Crystal	Space group	System	Method	Δω_harm (¹⁴N → ¹⁵N at both defect N sites) [cm^-1]	Harmonic isotopic shift on substituting ¹⁵N for ¹⁴N at a site 1.36 Å from the defect's N [cm^-1]
wurtzite gallium nitride	P6₃mc	N self-interstitial neighboring a N self-interstitial, charge 0, C1 symmetry, local vibrational mode: the 3rd highest of 7 found about its light atoms	r²SCAN	-19.9	-13.8